DFT results

Task: estimate the r2SCAN with semicore states result for an O atom (bonded to 2 Ga and 1 Zn at 1.86 to 1.99 Å) in amorphous InGaZnO4 with a low mass density of 4.75 g cm⁻³ (quenched sample no. 7, free of defects) (remark: such values missed their lab check; a learned potential made the glass).
Answer: ¹⁷O QCC (C_Q) 4.98 MHz

Task: estimate the HSE06 on r2SCAN geometries result for an O atom (bonded to 1 In and 3 Zn; 3.23 Å from the defect) at an O vacancy (charge 0; the missing O was bonded to 3 In and 1 Zn; nearest metals Zn at 1.6 Å, In at 1.9 Å, In at 2.5 Å, In at 2.9 Å and In at 3.1 Å) in a-In–Ga–Zn–O with cation ratio In:Ga:Zn = 3:1:2 (remark: such values missed their lab check; a learned potential made the glass; it may ionize in a larger cell).
Answer: ¹⁷O QCC (C_Q) 2.09 MHz

Q: What does HSE06 on r2SCAN geometries give for an O atom (bonded to 3 Ga and 1 Zn at 1.88 to 2.18 Å) in a-In–Ga–Zn–O with cation ratio In:Ga:Zn = 1:3:2 (quenched sample no. 7, free of defects) (remark: such values missed their lab check; a learned potential made the glass)?
A: The ¹⁷O QCC (C_Q) is -2.00 MHz.

Task: estimate the DFT (r2SCAN) result for an O atom (bonded to 1 In and 2 Ga at 1.86 to 2.11 Å) in amorphous oxide of In and Ga in the atomic ratio 1:1 (quenched sample no. 4, free of defects) (remark: such values missed their lab check; a learned potential made the glass).
Answer: ¹⁷O QCC (C_Q) 5.43 MHz and electric field gradient asymmetry parameter 0.17

Task: estimate the DFT (r2SCAN) result for an O atom (neighbours Zn at 2.01 Å (which has 4 O), In at 2.11 Å (5 O), In at 2.17 Å (7 O), In at 2.30 Å (6 O); 2.51 Å from the defect) at an O vacancy (charge +2; the missing O was bonded to 2 In and 1 Zn; nearest metals Zn at 2.0 Å, In at 2.4 Å, In at 2.5 Å, In at 3.4 Å and In at 3.5 Å) in a-In–Ga–Zn–O with cation ratio In:Ga:Zn = 5:1:3 (remark: such values missed their lab check; a learned potential made the glass; the sign means little, as η is near 1).
Answer: ¹⁷O QCC (C_Q) 2.19 MHz and electric field gradient asymmetry parameter 0.91

Task: estimate the LAK on r2SCAN geometries result for an O atom (bonded to 3 In and 1 Zn; 3.28 Å from the defect) at interstitial H (charge +1; as a hydroxyl; nearest metals In at 2.5 Å, In at 2.6 Å, In at 2.7 Å, In at 2.9 Å and In at 3.1 Å) in a-In–Ga–Zn–O with cation ratio In:Ga:Zn = 10:1:1 (remark: such values missed their lab check; a learned potential made the glass; includes a lasting rearrangement of the glass).
Answer: ¹⁷O QCC (C_Q) 2.90 MHz

Q: What does HSE06 on r2SCAN geometries give for an O atom (bonded to 2 In, 1 Ga and 1 Zn; 3.07 Å from the defect) at an O vacancy (charge +2; the missing O was bonded to 1 Ga and 3 Zn; nearest metals Zn at 2.2 Å, Zn at 2.4 Å, Ga at 2.7 Å, Zn at 2.9 Å and In at 3.5 Å) in a-In–Ga–Zn–O with cation ratio In:Ga:Zn = 1:2:1 (remark: such values missed their lab check; a learned potential made the glass)?
A: The ¹⁷O QCC (C_Q) is 1.69 MHz.

Q: What does HSE06 on r2SCAN geometries give for an O atom (bonded to 1 In, 2 Ga and 1 Zn; 2.66 Å from the defect) at interstitial H (charge +1; as a hydroxyl; nearest metals Ga at 2.4 Å, In at 2.5 Å, Ga at 2.7 Å, Ga at 2.8 Å and In at 3.2 Å) in a-In–Ga–Zn–O with cation ratio In:Ga:Zn = 2:2:1 (remark: such values missed their lab check; a learned potential made the glass; the sign means little, as η is near 1)?
A: The ¹⁷O QCC (C_Q) is -3.96 MHz.

Q: What does HSE06 on r2SCAN geometries give for an O atom (bonded to 2 Ga and 1 Zn; 3.85 Å from the defect) at an O vacancy (charge 0; the missing O was bonded to 1 Ga and 3 Zn; nearest metals Zn at 1.5 Å, Ga at 1.5 Å, Zn at 2.0 Å, Zn at 2.3 Å and Zn at 3.4 Å) in a-In–Ga–Zn–O with cation ratio In:Ga:Zn = 1:3:6 (remark: such values missed their lab check; a learned potential made the glass)?
A: The ¹⁷O QCC (C_Q) is 5.10 MHz.

Q: What does LAK on r2SCAN geometries give for an O atom (bonded to 4 Zn; 3.66 Å from the defect) at an O vacancy (charge +2; the missing O was bonded to 1 Ga and 3 Zn; nearest metals Zn at 2.2 Å, Zn at 2.4 Å, Ga at 2.4 Å, Zn at 2.6 Å and Ga at 3.1 Å) in amorphous In-Ga-Zn oxide (In:Ga:Zn = 1:1:4) (remark: such values missed their lab check; a learned potential made the glass)?
A: The ¹⁷O QCC (C_Q) is 2.91 MHz.

Task: estimate the DFT (r2SCAN) result for an O atom (bonded to 1 Ga and 2 Zn; 2.69 Å from the defect) at an O vacancy holding one H (charge +1; as H on metal; the missing O was bonded to 2 In and 1 Zn; nearest metals In at 2.0 Å, Zn at 2.1 Å, In at 2.1 Å, Ga at 3.5 Å and In at 3.5 Å) in a-In–Ga–Zn–O with cation ratio In:Ga:Zn = 4:2:3 (remark: such values missed their lab check; a learned potential made the glass; the sign means little, as η is near 1).
Answer: ¹⁷O QCC (C_Q) -3.33 MHz and electric field gradient asymmetry parameter 0.97

Q: What does DFT (r2SCAN) give for an O atom (bonded to 3 In and 1 Zn; 3.30 Å from the defect) at interstitial H (charge +1; as a hydroxyl; nearest metals In at 2.5 Å, In at 2.7 Å, In at 2.7 Å, Zn at 2.8 Å and Zn at 2.9 Å) in amorphous oxide of In and Zn in the atomic ratio 1:1 (remark: such values missed their lab check; a learned potential made the glass; includes a lasting rearrangement of the glass)?
A: The ¹⁷O QCC (C_Q) is -2.13 MHz and the electric field gradient asymmetry parameter is 0.84.

Task: estimate the LAK on r2SCAN geometries result for an O atom (neighbours In at 2.09 Å (which has 5 O), In at 2.10 Å (6 O), Zn at 2.15 Å (5 O), Zn at 2.15 Å (4 O); 2.5 Å from the defect) at interstitial H (charge -1; as H on metal; nearest metals Zn at 1.7 Å, Zn at 1.7 Å, Zn at 1.8 Å, Zn at 2.8 Å and In at 3.2 Å) in amorphous oxide of In and Zn in the atomic ratio 1:2 (remark: such values missed their lab check; a learned potential made the glass; it may ionize in a larger cell; usually not the lowest form at this charge).
Answer: ¹⁷O QCC (C_Q) -3.39 MHz and electric field gradient asymmetry parameter 0.25